{"formula": "InAlP2", "sg": "P-4m2", "case": "In-site K", "xc": "r2SCAN", "remark": "this charge state isn't settled", "distance from the K atom to its nearest neighbour, P (charge +2) [Å]": 2.93, "displacement of the K atom from the lattice site (charge +2) [Å]": 0.87, "distance from the K atom to its nearest neighbour, P (charge 0) [Å]": 2.84, "displacement of the K atom from the lattice site (charge 0) [Å]": 0.58}